Simulation summary

compound & system & functional & remark & result \\
\hline
vacant O site near the boundary between Al2O3 and GaN(0001) & 0.8 Å into the amorphous Al2O3 from interface 1, the Ga face, (0001), of GaN against Al2O3, at a site bonded to 2 Al + 1 Ga, Fermi level at the VBM of GaN, against O2 molecules & r2SCAN meta-GGA & one site in one model; not checked against measurements & defect formation energy in charge state +1 4.07 eV; defect formation energy in charge state 0 5.36 eV \\
zinc blende Zn0.67Mg0.33O with Be on 8.33% of the cation sites & stress-free, one quasi-random Zn28Mg16Be4O48 cell & r²SCAN+rVV10 & - & mean Bader net atomic charge on zinc 1.26 e; mean Bader net atomic charge on magnesium 1.73 e; mean Bader net atomic charge on beryllium 1.76 e; mean Bader net atomic charge on oxygen -1.46 e \\
amorphous Al2O3 surface with an OH density of 7.2 nm⁻² & reaction CF3COOH → O2CCF3* + H*, lateral cell area 1.11 nm², under 10 Pa of gas & transition-state theory on optB88-vdW//r²SCAN+rVV10 & r2SCAN+rVV10 missed its lab check on sticking probabilities; one patch of a glass that a learned potential made; other bonds change too; the slab has a lower form; with estimated vibrations & log10(k/s⁻¹) from the adsorbed state at 250 °C 11.0 \\
the aqueous cleavage of the Si-O bond of Si(CH3)2(OH)-OSi(OH)3 (a cluster model of a low-k organosilicate) by water & 3 further explicit waters, in pure water, associative path & LC-ωPBE-D3(BJ)/SMD//B3LYP-D4 & this method missed its lab check; in ωB97M-V/SMD it lies below a neighboring minimum, so is no barrier from that side & ΔG_TS1 vs. isolated reactants (Si–O bond making plus 2 H transfers, T = 25 °C) 116.5 kJ mol⁻¹; Gibbs free energy change from the isolated reactants to the second transition state (hydrogen transfer) at 25 °C 114.3 kJ mol⁻¹ \\
aqueous cleavage of the Si-O bond of Si(OH)-O at a bridgehead of the cage Si(OSiH2O)3SiH (a cluster model of SiO2) by F⁻ & extra explicit waters: 3, etchant: 1 M, mechanism: associative & r²SCAN-D4/SMD//B3LYP-D4 & this method missed its lab check; the change with temperature is unreliable & log10(k_Eyring/s⁻¹) per bond at 80 °C with 1 mol/L etchant 4.0 \\
F-terminated amorphous SiO2 (4.1 F nm⁻²) & aniline adsorbed, lateral cell area 1.45 nm², under 10 Pa of gas & transition-state theory on rev-vdW-DF2//r²SCAN+rVV10 & not checked against measurements; one patch of a glass that a learned potential made; the slab has a lower form & log₁₀ of the equilibrium fractional surface coverage of the undissociated molecule at 250 °C, reactions excluded -8.0 \\
Ti–O bond cleavage in TiF3-OTi(OH)3 (a cluster model of TiO2) by F⁻ in aqueous solution & plus 3 explicit H2O, etchant conc. 1 M, route beginning with attachment of the incoming group to the metal & ωB97M-V/C-PCM//B3LYP-D4 & this method missed its lab check; the change with temperature is unreliable; the metal has fewer neighbors than in many solids, so may react far more easily than its film; the metal may hold too few waters; ωB97M-V's barriers on metals are below measured ones; forms with a further bridge, which can be much lower, were left out & log10(k_Eyring/s⁻¹) per bond at 80 °C with 1 mol/L etchant 4.3 \\
GaAs & Ga-site Y (YGa) & r2SCAN meta-GGA & - & shortest Y–As bond length, q = 0 2.68 Å; displacement of Y from the lattice site in charge state 0 0.31 Å \\
splitting of adsorbed SiH3Br into adsorbed SiH3 and one bromine adatom on the silicon-terminated (10-11) plane of hexagonal MoSi2 & - & r²SCAN+rVV10//rev-vdW-DF2 & not checked against measurements; the surface itself rearranges & reaction energy E_rxn, non-interacting separate adsorbates -1.35 eV \\
*AlFI3 → *AlI3 + *F on the Al/Ir-terminated IrAl(110) facet & - & harmonic transition-state theory on optB88-vdW//rev-vdW-DF2 & the same calculation in rev-vdW-DF2 missed its lab check on barriers; the barrier may be far too high, as the path may not begin at the reactant's lowest pose; only an estimate, as no saddle converged & log10 of the reverse rate constant in s⁻¹ at 300 °C, per site at unit coverages 3.8 \\
gaseous Nb(acac)(OEt)4 & from the crystal with space group P21/c, 4 formula units per primitive cell, hypothetical packing copied from the Ta analogue & r²SCAN on an unrelaxed geometry taken from a crystal & - & energy of the S = 1 state relative to the S = 0 state 224 kJ/mol \\
gas-phase reaction AsH2(OH) → AsH2 + OH & - & CCSD(T)//PBE0-D3(BJ) & not checked against measurements & bond dissociation enthalpy at 298 K 317.2 kJ mol⁻¹ \\